Calculations on the (110) facet of BaGa2Ge2 (Cmcm) (12.2 Å film) with r2SCAN+D3(BJ)+SOC yield an E_vac − E_F of 3.05 eV. With HSE, we obtain for Mg2Zn3Se2Te3 (R3m) a theoretical E_g of 1.61 eV.